Calculations on interstitial Pt in cubic SrTiO3 (space group Pm-3m, #221) with DD-RSH-CAM (remark: a lower state may be missing; spin-orbit coupling matters here, and is left out; less sure for a partly filled d or f shell; this method missed its lab check) yield a (2+/+) CTL above the VBM of 4.08 eV and a (2+/+) CTL below the CBM of 0.19 eV.

With transition-state theory on r2SCAN+rVV10 with PBEsol's prefactor, we obtain for one adsorbed rhodium atom at a step with a triangular microfacet (B type) on the (0001) surface of ruthenium (remark: this method missed its lab check on barriers; the program warned about an electronic state; the slab's magnetism may be an artefact) a single-path rate of terrace migration by hopping at 25 °C of 29000 s⁻¹.

Calculations on one adsorbed manganese atom at a step with a triangular microfacet (B type) on the (111) surface of iridium with transition-state theory on PBEsol with r2SCAN+rVV10's prefactor (remark: the same calculation in r2SCAN+rVV10 missed its lab check on barriers) yield a single-path hop rate of a step-attached adatom along the step foot at 25 °C of 39000 s⁻¹, a single-path hop rate of a step-attached adatom along the step foot at 100 °C of 1.4e+06 s⁻¹, a single-path hop rate of a step-attached adatom along the step foot at 250 °C of 8.2e+07 s⁻¹ and a single-path hop rate of a step-attached adatom along the step foot at 400 °C of 7.8e+08 s⁻¹.

Calculations on the band of the S-H stretch of weakly hydrogen-bonded SH bonded to Ge (2 modes per cell) at the reacting site before the step S-H* + MoO2Cl2 → S-MoO2Cl* + HCl on Ge(100)-(2×1) surface made up of H–Ge–Ge–SH dimers with all SH groups on one side of the row (1.3 nm² cell) with r2SCAN+rVV10 yield a bond length averaged over the stretching bonds of 1.347 Å, a Cartesian force constant of the bonded pair projected onto the bond axis of 24.4 eV/Å² and a H-bond length d(H···S) of 2.83 Å.

With DFT (PBEsol), we obtain for Hf0.5Zr0.5O2:Mg (Pca2₁, 6.25% cation-site substitution, 3.12% of O sites vacant for charge balance) ((111) film at +2% biaxial strain, one quasi-random Hf15Zr15Mg2O62 cell, uniform polarization reversal with the polar and spacer layers swapping roles) (remark: the same calculation in r2SCAN+rVV10 missed its lab check; real films switch at far lower fields) an intrinsic coercive field for forward switching, from the steepest slope of the energy path of 9.2 MV/cm and an intrinsic Ec from the steepest slope of the path (backward) of 5.2 MV/cm.

Calculations on migration of the P interstitial in RhSi (space group Pnma, #62) (at rest P takes a site of Si and pushes that atom out) with r2SCAN meta-GGA (remark: not checked against measurements; the lowest interstitial has a host atom off its site, which may take a high barrier to reach; in the undisturbed crystal it would dissolve less, bind to vacancies more strongly and perhaps move faster; one hop wasn't confirmed by a DFT saddle, so a barrier may be higher; reaching this path from the most stable site may cost more) yield an activation energy for migration along [010] neglecting zero-point energy of 1.03 eV and a [010] migration barrier ΔE_mig including zero-point vibrational energy (ZPVE) of 1.02 eV.

Calculations on N on O's site next to a vacancy of Y in cubic Y2O3 (space group Ia-3) (charge +1, spin 1/2, on the Y site with 6 O at a mean 2.28 Å, about C1 symmetry, nucleus: O with 4 Y at 2.27 to 2.33 Å, 3.84 Å from the atom with the most spin, mean of 2 alike) with r2SCAN on HSE06 geometries (remark: in a test radical the isotropic part was over 25% off the all-electron value) yield a ¹⁷O A_iso of -2.42 MHz and an axial component of the ¹⁷O hyperfine tensor, (A∥ − A_iso)/2 of -1.26 MHz.

Calculations on C2H6 on F-functionalized α-cristobalite SiO2(101) (4.9 F per nm²) (coverage 0.61 per nm², intact) with rev-vdW-DF2//r2SCAN+rVV10 (remark: not checked against measurements) yield an E_ads (negative for stable adsorption) of -0.20 eV.

Calculations on titanium diffusion along the Σ11 (113)[1-10] symmetric tilt grain boundary in face-centered cubic rhodium with r2SCAN meta-GGA (remark: this method missed its lab check) yield an activation energy Q for diffusion parallel to [1-10], incl. any defect formation of 2.32 eV, an activation energy Q for diffusion parallel to [33-2], incl. any defect formation of 3.25 eV, a minimum activation energy over directions, referenced to bulk diffusion of -1.41 eV and an effective boundary activation energy with segregation, Qgb + E_seg, minus the bulk activation energy (lowest-Q direction) of -1.45 eV.

With r2SCAN meta-GGA, we obtain for dissolved Y in AuAl2 (space group Fm-3m) (rich limits set by the pure elements or spontaneous vacancies, ignoring other compounds) (remark: this method missed its lab check; may not be converged with the cell's size; this route is in doubt) an equilibrium Ea for Al-vacancy-assisted diffusion from the ground-state site, Au-rich of 1.68 eV and an activation energy for Al-vacancy-mediated diffusion at equilibrium under Al-rich conditions, referenced to the most stable site of 2.41 eV.

With r2SCAN-D4/SMD//B3LYP-D4 with no outer waters, we obtain for the aqueous conversion of [As(C2H4NO2)(OH)3]⁻ (seesaw, singlet, ligand bound by 1 amine N) to [AsO(C2H4NO2)(OH)]⁻ (trigonal pyramidal, singlet, ligand bound by 1 amine N) (balanced by liquid water; ligand, in any protonation state: glycinate) (remark: not checked against measurements) a ΔG⦵ at 25 °C of 8.6 kJ mol⁻¹.

With r2SCAN+rVV10, we obtain for a free-standing (001) film of 2 cation layers cut from antipolar orthorhombic (Pbca) Hf0.5Zr0.5O2 (indexed on a 10.0 × 5.2 × 5.1 Å cell, Hf and Zr in alternate planes, bare) (remark: not checked against measurements; the film left that phase as it relaxed, and what it became depends on the search) a layer-averaged cation Bader charge (cation layer 1 from the surface, mean of top and bottom) of 2.58 e.

With HSE06 ΔSCF on r2SCAN+rVV10 geometries, we obtain for a C atom (in C3H9NOZr; bonded to 2 H, N and C) of the adsorbed product of the step (O)2Zr(NEtMe)2* + H2O → (O)2Zr(NEtMe)(OH)* + HNEtMe (earlier: Zr(NEtMe)4 binds at O-H and loses NEtMe as HNEtMe, then the grafted group loses NEtMe as HNEtMe to another O-H) on hydroxylated monoclinic ZrO2(-111), with 4.5 bridging OH per nm² (coverage 0.75 per nm²) (remark: not checked against measurements; the product may have lower forms) a C 1s binding energy shift relative to the C bonded to 2 H, N and C in Zr(NEtMe)4 vapor of -0.49 eV.

With r2SCAN meta-GGA, we obtain for interstitial O complexed with interstitial O in zinc-blende SiGe (an ordered alloy, charge 0, Cs symmetry, atom: the other of the defect's two O, with 1 Si and 1 Ge as neighbours) an Einstein wavenumber ν̃_E in the stiffest direction with the remaining atoms held fixed of 824 1/cm, a single-atom vibrational frequency along the axis of intermediate stiffness with all other atoms frozen of 462 1/cm and a ν̃_E (softest axis, all other atoms fixed) of 172 1/cm.

With r2SCAN+rVV10, we obtain for the reaction Si-O + H2 → Si-H + H-O of one molecule with one Si-O bond in borosilicate glass (Si30B8O72 model, Si:B = 15:4) (at one 1.63 Å bond picked for a low transition state and for a low product, with the attacked Si bonded to 4 O, and the leaving O to 1 B and 1 Si at an angle of 137° to the bond) (remark: not checked against measurements; the glass is a bond-switching model) a pre-reactive complex energy relative to the separated reactants (free molecule and empty glass) of 0.07 eV.

Calculations on a substitutional S dopant complexed with interstitial Cl in diamond cubic Si (space group Fd-3m, #227) (in its lowest form at each charge) with DD-r2SCAN yield a P_min (q = 0), lowest principal value of the elastic dipole tensor Pij (P > 0 for expansion) of 4.6 eV, an intermediate eigenvalue of the elastic dipole tensor in charge state 0 (positive for lattice expansion) of 9.2 eV and a maximum eigenvalue of the elastic dipole tensor Pij for q = 0 (positive = expansive) of 25.6 eV.